Sr3La4O9(201) surface [Cc, no. 9], SrO termination above Sr, from the bulk band edges | HSE | ionization potential (IP): 3.93 eV
SrCaMgSbP(010) surface [Cmc21, no. 36], Sr termination above P, from the bulk band edges | r2SCAN+rVV10 | ionization potential (IP): 2.55 eV
Cu6Zn3As4S12(11-20) surface [R3, no. 146], S termination above Cu and ZnS, from the bulk band edges | r²SCAN | ionization potential (IP): 5.18 eV
CaCrF5(11-2) surface [C2/c, no. 15], F termination above F, F and Ca2Cr2F4, from the bulk band edges | r2SCAN+U | ionization potential (IP): 7.36 eV
SrZrSi2O7(100) surface [P21/c, no. 14], O termination above O and Si, from the bulk band edges | HSE | ionization potential (IP): 8.61 eV
C6H8KN5O2 [C2/c], (10-1) surface, ending in half a plane of K over 2 H, from the bulk band edges | HSE | ionization potential (IP): 6.22 eV
Rb2RuO4(101) surface [Pnma, no. 62], 2 O termination above Rb, from the bulk band edges | HSE | ionization potential (IP): 5.06 eV
Mg2CdZnS4 [I-42m], (101) surface, ending in half a plane of S over Mg, from the bulk band edges | HSE | ionization potential (IP): 7.12 eV
NH4NaSO4·2H2O(001) surface [P212121, no. 19], H termination above H and 2 O, from the bulk band edges | HSE | ionization potential (IP): 7.90 eV
SbB2O4F [P32], (11-20) surface, ending in F (out of OF) over B (out of SbB2), O, Sb, half a plane of O and O, from the bulk band edges | HSE | ionization potential (IP): 8.03 eV
Ag2HfTe3 [C2/m], (20-1) surface, ending in Te over Te and HfTe, from the bulk band edges | r2SCAN+rVV10 | ionization potential (IP): 5.08 eV
GeSe2(100) surface [Fdd2, no. 43], a half layer of Ge termination above Se, from the bulk band edges | r2SCAN+rVV10 | ionization potential (IP): 6.16 eV
NiSeO3(100) surface [Pnma, no. 62], 2 O termination above O, from the bulk band edges | r2SCAN+U | ionization potential (IP): 7.74 eV
CdC12N2H10Br2 [P-1], (1-11) surface, ending in 2 H over CdC12N2H6Br2, from the bulk band edges | r2SCAN+rVV10 | ionization potential (IP): 6.44 eV
BaMn(CO3)2(01-12) surface [R-3, no. 148], O termination above C, O, O and BaMn, from the bulk band edges | HSE | ionization potential (IP): 7.05 eV
TlSn2Br5(001) surface [I4/mcm, no. 140], a half layer of Tl termination above 2 Br, from the bulk band edges | r2SCAN+rVV10 | ionization potential (IP): 5.92 eV
NbF4 [I4/mmm], (001) surface, ending in F over NbF2, from the bulk band edges | HSE | ionization potential (IP): 7.34 eV
Sc2O2S [P63/mmc], (10-10) surface, ending in half a plane of S over ScO, from the bulk band edges | r²SCAN | ionization potential (IP): 6.03 eV
syngenite K2Ca(SO4)2·H2O(010) surface, K termination above 2 O, from the bulk band edges | r²SCAN | ionization potential (IP): 5.83 eV
BiCu2O4(211) surface [I41/a, no. 88], O termination above BiO, from the bulk band edges | r²SCAN | ionization potential (IP): 5.48 eV
BaMgNiF6(10-10) surface [P-31c, no. 163], Ni (out of MgNi) termination above a half layer of F, a half layer of F, Mg (out of MgNi) and Ba2F4, from the bulk band edges | HSE | ionization potential (IP): 7.67 eV
AlPSe4(001) surface [P-42c, no. 112], 2 Se termination above AlP, from the bulk band edges | r2SCAN+rVV10 | ionization potential (IP): 5.88 eV
Cu2ZnSiTe3S(110) surface [Cm, no. 8], a half layer of Zn termination above Te, from the bulk band edges | r²SCAN | ionization potential (IP): 4.82 eV
PbFCl-type NdSF(100) surface, NdSF termination above NdSF, from the bulk band edges | HSE (remark: 4f levels left out) | ionization potential (IP): 6.10 eV